First-principles data

zirconium tin carbide (Zr$_3$SnC$_2$) (space group P6$_3$/mmc, hexagonal) was studied in r2SCAN meta-GGA, where its Re ε$_r$ at 633 nm wavelength equals 1.8 and its imaginary permittivity ε″ at 633 nm equals 18.
Y4Ni3Ag (space group Pmm2) was studied in r2SCAN meta-GGA, where its Re ε$_r$ at 633 nm wavelength equals -2.7 and its imaginary permittivity ε″ at 633 nm equals 18.
Within r2SCAN meta-GGA, Cu$_5$Al intermetallic (space group C2/m, monoclinic) is found to have a Re ε$_r$ at 633 nm wavelength of -13 and an imaginary permittivity ε″ at 633 nm of 3.3.
Hf$_3$Pt$_{12}$Cu intermetallic (space group P4/mmm, tetragonal) was studied in r2SCAN meta-GGA, where its Re ε$_r$ at 633 nm wavelength equals 9.6 and its imaginary permittivity ε″ at 633 nm equals 37.
Within r2SCAN+rVV10, HfNbSe4 (space group P2/m) is found to have a Re ε$_r$ at 633 nm wavelength of 1.6 and an imaginary permittivity ε″ at 633 nm of 6.8.
Co$_8$Pd intermetallic (space group I4/mmm, tetragonal) was studied in r2SCAN meta-GGA, where its Re ε$_r$ at 633 nm wavelength equals -9.9 and its imaginary permittivity ε″ at 633 nm equals 22.
Within r2SCAN meta-GGA, IrAlSi (space group Pmn21) is found to have a Re ε$_r$ at 633 nm wavelength of 11 and an imaginary permittivity ε″ at 633 nm of 9.2.
Y$_2$RuRh intermetallic (space group P4/mmm, tetragonal) was studied in r2SCAN meta-GGA, where its Re ε$_r$ at 633 nm wavelength equals -1.8 and its imaginary permittivity ε″ at 633 nm equals 11.
Sr$_2$Cu$_7$Al$_{12}$ intermetallic (space group P$\bar{3}$, trigonal) was studied in r2SCAN meta-GGA, where its Re ε$_r$ at 633 nm wavelength equals -9.8 and its imaginary permittivity ε″ at 633 nm equals 28.
Within r2SCAN+rVV10, barium lanthanum nickel antimonide (BaLaNi$_2$Sb$_2$) (space group P$\bar{3}$m1, trigonal) is found to have a Re ε$_r$ at 633 nm wavelength of 0.06 and an imaginary permittivity ε″ at 633 nm of 10.
Within r2SCAN meta-GGA, Yb$_2$Pd$_2$In intermetallic (space group P4/mbm, tetragonal) is found to have a Re ε$_r$ at 633 nm wavelength of -9.5 and an imaginary permittivity ε″ at 633 nm of 16.
holmium telluride (Ho$_2$Te$_5$) (space group Cmcm, orthorhombic) was studied in r2SCAN+rVV10, where its Re ε$_r$ at 633 nm wavelength equals 0.02 and its imaginary permittivity ε″ at 633 nm equals 3.3.
Within r2SCAN meta-GGA, Ba2GaAl4Ge3 (space group P-4m2) is found to have a Re ε$_r$ at 633 nm wavelength of 6.3 and an imaginary permittivity ε″ at 633 nm of 22.
Ag$_3$ZnIn$_2$ intermetallic (space group C2/c, monoclinic) was studied in r2SCAN meta-GGA, where its Re ε$_r$ at 633 nm wavelength equals -22 and its imaginary permittivity ε″ at 633 nm equals 27.
HfGaSn (space group Cmcm) was studied in r2SCAN meta-GGA, where its Re ε$_r$ at 633 nm wavelength equals 6.7 and its imaginary permittivity ε″ at 633 nm equals 30.
SrPt2InGe (space group P21/m) was studied in r2SCAN meta-GGA, where its Re ε$_r$ at 633 nm wavelength equals -6.4 and its imaginary permittivity ε″ at 633 nm equals 14.